Calculated properties

Calculations on Mg2ZrSc5Ru4 (I4/mmm) with GGA-PBEsol yield a calculated E_gap of 0.0 eV.
Calculations on MoNiAu2 (P4mm) with vdW-DF3-opt1 yield a calculated E_gap of 0.0 eV.
Calculations on the (100) surface of CaPd4In2 (P42/mnm) (7.8 Å film) with r2SCAN+rVV10 yield a calculated E_gap of 0.0 eV.
With r2SCAN meta-GGA, we obtain for Hf2N (P-3m1) a calculated E_gap of 0.0 eV.